Simulation summary

According to HSE06 ΔSCF, a Zn atom (bonded to 3 O at 1.84 to 2.02 Å; 2.2 Å from the defect's centre; 7.0 Å into the amorphous In3GaZn2O8 from the other interface) at an O vacancy (charge +2; 6.8 Å into the amorphous In3GaZn2O8 from the interface) in a stack of bilayer of a-Al2O3 on top of a-In3GaZn2O8 (remark: atoms' shifts narrowly missed their lab check; one small model of the interface; includes a wider rearrangement of the stack; an unsure alignment) has a core-level Zn 2p binding-energy shift (relative to the same atom without the defect) of 1.23 eV.
At the HSE06 ΔSCF on r²SCAN geometries level, a Zn atom (with a share of the trapped electrons; neighbours O at 1.94, 2.02 and 2.20 Å; nearest metal Ga at 2.60 Å; 1.49 Å from the defect) at an O vacancy (charge 0; the missing O was bonded to 1 Ga and 3 Zn; nearest metals Zn at 1.5 Å, Ga at 1.7 Å, Zn at 2.2 Å, Zn at 2.2 Å and Zn at 3.3 Å) in amorphous Ga-Zn oxide (Ga:Zn = 1:2) (remark: not checked against measurements; a learned potential made the glass) shows a core-level Zn 2p binding-energy shift (relative to its element's mean in the defect-free film) of -0.13 eV.
According to HSE06 ΔSCF on r²SCAN geometries, a Zn atom (neighbours O at 1.88, 1.89 and 1.95 Å; nearest metal Ga at 2.95 Å; 2.3 Å from the defect) at an O vacancy (charge +2; the missing O was bonded to 1 Ga and 3 Zn; nearest metals Zn at 2.2 Å, Zn at 2.3 Å, Zn at 2.3 Å, Ga at 2.7 Å and Zn at 3.2 Å) in a-InGaZnO (In:Ga:Zn = 1:1:2) (remark: not checked against measurements; a learned potential made the glass; without the cell's charged background, about 0.2 eV higher per unit of positive charge) has a core-level Zn 2p binding-energy shift (relative to its element's mean in the defect-free film) of 1.01 eV.
At the r²SCAN ΔSCF level, a Zn atom (with a share of the trapped electrons; neighbours O at 2.00, 2.04 and 2.09 Å; nearest metal Ga at 2.37 Å; 5.36 Å from the defect) at an O vacancy holding one H (charge -1; as H on metal; the missing O was bonded to 2 Ga and 2 Zn; nearest metals Zn at 1.8 Å, Zn at 2.2 Å, Ga at 2.7 Å, Ga at 3.1 Å and Ga at 3.4 Å) in a-InGaZnO (In:Ga:Zn = 1:3:6) (remark: not checked against measurements; a learned potential made the glass; it may ionize in a larger cell; metals trap two of the electrons, and in HSE06 such forms are almost never as stable as charge +1; without the cell's charged background, about 0.2 eV higher per unit of positive charge) shows a core-level Zn 2p binding-energy shift (relative to its element's mean in the defect-free film) of -0.10 eV.
At the r²SCAN ΔSCF level, a Zn atom (neighbours O at 1.94, 1.96 and 2.22 Å; H at 1.60 Å; nearest metal In at 2.79 Å; 1.6 Å from the defect) at an O vacancy with one H 2.9 Å away (charge -1; as H on metal; the missing O was bonded to 3 In and 1 Zn; the metals nearest to the vacant site are In at 1.9 Å, In at 2.1 Å, Zn at 2.2 Å, In at 2.2 Å and In at 3.6 Å) in a-InGaZnO (In:Ga:Zn = 4:1:1) (remark: not checked against measurements; a learned potential made the glass; it may ionize in a larger cell; metals trap two of the electrons, and in HSE06 such forms are almost never as stable as charge +1; without the cell's charged background, about 0.2 eV higher per unit of positive charge) shows a core-level Zn 2p binding-energy shift (relative to its element's mean in the defect-free film) of 0.05 eV.
According to LAK ΔSCF on r²SCAN geometries, a Zn atom (with a share of the trapped electrons; neighbours O at 1.99, 2.00 and 2.02 Å; nearest metal Zn at 2.48 Å; 1.78 Å from the defect) at an O vacancy (charge 0; the missing O was bonded to 4 Zn; nearest metals Zn at 1.6 Å, Zn at 1.7 Å, Zn at 1.8 Å, Zn at 2.4 Å and Zn at 3.4 Å) in amorphous ternary oxide containing indium and zinc in a mole ratio of 1 to 2 (remark: not checked against measurements; a learned potential made the glass) has a core-level Zn 2p binding-energy shift (relative to its element's mean in the defect-free film) of -0.10 eV.
According to LAK ΔSCF on r²SCAN geometries, a Zn atom (with a share of the trapped electrons; neighbours O at 1.95, 2.23 and 2.27 Å; nearest metal Ga at 2.40 Å; 1.78 Å from the defect) at an O vacancy with one H 2.7 Å away (charge -1; as H on metal; the missing O was bonded to 1 Ga and 2 Zn; the metals nearest to the vacant site are Ga at 1.4 Å, Zn at 1.8 Å, Ga at 2.9 Å, Zn at 3.4 Å and Ga at 3.7 Å) in reduced-density amorphous InGaZnO4 (ρ = 5.53 g cm⁻³) (remark: not checked against measurements; a learned potential made the glass; metals trap two of the electrons, and in HSE06 such forms are almost never as stable as charge +1; without the cell's charged background, about 0.2 eV higher per unit of positive charge) has a core-level Zn 2p binding-energy shift (relative to its element's mean in the defect-free film) of 0.05 eV.
According to HSE06 ΔSCF on r²SCAN geometries, a Zn atom (neighbours O at 1.85, 1.93 and 2.02 Å; H at 1.86 Å; nearest metal Zn at 2.84 Å; 1.86 Å from the defect) at an O vacancy holding one H (charge +1; as H on metal; the missing O was bonded to 1 In and 3 Zn; nearest metals In at 1.8 Å, Zn at 2.1 Å, Zn at 2.3 Å, Zn at 3.1 Å and Zn at 3.3 Å) in amorphous ternary oxide containing indium and zinc in a mole ratio of 1 to 1 (remark: not checked against measurements; a learned potential made the glass; includes a lasting rearrangement of the glass; without the cell's charged background, about 0.2 eV higher per unit of positive charge) has a core-level Zn 2p binding-energy shift (relative to its element's mean in the defect-free film) of 0.19 eV.
At the r²SCAN ΔSCF level, a Zn atom (with a share of the trapped electrons; neighbours O at 1.91 and 1.97 Å; nearest metal Ga at 2.41 Å; 2.61 Å from the defect) at interstitial H (charge -1; as a hydroxyl; nearest metals Zn at 2.4 Å, Ga at 2.5 Å, Ga at 2.6 Å, Zn at 2.6 Å and Ga at 2.9 Å) in amorphous ternary oxide containing gallium and zinc in a mole ratio of 1 to 1 (remark: not checked against measurements; a learned potential made the glass; metals trap two of the electrons; without the cell's charged background, about 0.2 eV higher per unit of positive charge) shows a core-level Zn 2p binding-energy shift (relative to its element's mean in the defect-free film) of 0.10 eV.
According to LAK ΔSCF on r²SCAN geometries, a Zn atom (neighbours O at 1.87, 1.87 and 1.90 Å; nearest metal Zn at 2.74 Å; 3.6 Å from the defect) at interstitial H (charge +1; as a hydroxyl; nearest metals Zn at 2.4 Å, Zn at 2.5 Å, In at 2.6 Å, In at 2.9 Å and Zn at 2.9 Å) in amorphous ternary oxide containing indium and zinc in a mole ratio of 1 to 3 (remark: not checked against measurements; a learned potential made the glass; includes a lasting rearrangement of the glass; without the cell's charged background, about 0.2 eV higher per unit of positive charge) has a core-level Zn 2p binding-energy shift (relative to its element's mean in the defect-free film) of 0.47 eV.
At the r²SCAN ΔSCF level, a Zn atom (with a share of the trapped electrons; neighbours O at 1.93, 1.97 and 2.16 Å; nearest metal Ga at 2.37 Å; 4.59 Å from the defect) at an O vacancy holding one H (charge -1; as H on metal; the missing O was bonded to 2 Ga and 1 Zn; nearest metals Zn at 1.8 Å, Ga at 1.8 Å, Ga at 2.4 Å, Ga at 3.0 Å and Ga at 3.2 Å) in amorphous Ga-Zn oxide (Ga:Zn = 2:1) (remark: not checked against measurements; a learned potential made the glass; it may ionize in a larger cell; metals trap two of the electrons; without the cell's charged background, about 0.2 eV higher per unit of positive charge) shows a core-level Zn 2p binding-energy shift (relative to its element's mean in the defect-free film) of -0.56 eV.
According to LAK ΔSCF on r²SCAN geometries, a Zn atom (neighbours O at 1.98, 1.99 and 2.01 Å; H at 1.66 Å; nearest metal Zn at 2.69 Å; 1.66 Å from the defect) at an O vacancy holding two H (charge +2; as one H on metal and a hydroxyl; the missing O was bonded to 4 Zn; nearest metals Zn at 1.9 Å, Zn at 2.0 Å, Zn at 2.2 Å, Zn at 2.4 Å and Zn at 2.7 Å) in amorphous In-Zn oxide (In:Zn = 1:5) (remark: not checked against measurements; a learned potential made the glass; without the cell's charged background, about 0.2 eV higher per unit of positive charge) has a core-level Zn 2p binding-energy shift (relative to its element's mean in the defect-free film) of 0.36 eV.
At the HSE06 ΔSCF on r²SCAN geometries level, a Zn atom (neighbours O at 1.98, 2.00, 2.17 and 2.18 Å; H at 1.67 Å; nearest metal Zn at 2.64 Å; 1.67 Å from the defect) at an O vacancy with one H 2.6 Å away (charge -1; as H on metal; the missing O was bonded to 3 In and 1 Zn; the metals nearest to the vacant site are In at 1.8 Å, Zn at 2.3 Å, In at 2.3 Å, In at 2.6 Å and Zn at 2.8 Å) in a-InGaZnO (In:Ga:Zn = 2:1:3) (remark: not checked against measurements; a learned potential made the glass; it may ionize in a larger cell; metals trap two of the electrons, and in HSE06 such forms are almost never as stable as charge +1; without the cell's charged background, about 0.2 eV higher per unit of positive charge) shows a core-level Zn 2p binding-energy shift (relative to its element's mean in the defect-free film) of -0.13 eV.
According to LAK ΔSCF on r²SCAN geometries, a Zn atom (with a share of the trapped electrons; neighbours O at 1.95, 2.05 and 2.06 Å; nearest metal Ga at 2.46 Å; 4.11 Å from the defect) at interstitial H (charge -1; as a hydroxyl; nearest metals Ga at 2.4 Å, Ga at 2.5 Å, Zn at 2.8 Å, Ga at 2.9 Å and Ga at 3.0 Å) in amorphous ternary oxide containing gallium and zinc in a mole ratio of 5 to 1 (remark: not checked against measurements; a learned potential made the glass; metals trap two of the electrons; includes a lasting rearrangement of the glass; without the cell's charged background, about 0.2 eV higher per unit of positive charge) has a core-level Zn 2p binding-energy shift (relative to its element's mean in the defect-free film) of -0.25 eV.
According to HSE06 ΔSCF on r²SCAN geometries, Zn substituting for In next to Al substituting for In in bixbyite indium oxide [Ia-3, #206] (charge -1, on the In site with 6 O at 2.18 Å and the In site with 6 O at 2.13 to 2.23 Å, atom: Zn with 6 O at 2.06 to 2.35 Å, part of the defect) (remark: such values missed their lab check, which had only other elements) has a core-level Zn 2p binding-energy shift (relative to Zn on In's site at charge -1) of 0.16 eV.
According to LAK ΔSCF on r²SCAN geometries, a Zn atom (neighbours O at 1.91, 1.93 and 2.00 Å; H at 1.75 Å; nearest metal Zn at 2.82 Å; 1.75 Å from the defect) at an O vacancy holding one H (charge -1; as H on metal; the missing O was bonded to 1 In and 3 Zn; nearest metals Zn at 1.7 Å, Zn at 1.9 Å, Zn at 2.0 Å, In at 2.4 Å and Zn at 3.6 Å) in a-InGaZnO (In:Ga:Zn = 1:1:4) (remark: not checked against measurements; a learned potential made the glass; it may ionize in a larger cell; metals trap two of the electrons, and in HSE06 such forms are almost never as stable as charge +1; includes a lasting rearrangement of the glass; without the cell's charged background, about 0.2 eV higher per unit of positive charge) has a core-level Zn 2p binding-energy shift (relative to its element's mean in the defect-free film) of 0.10 eV.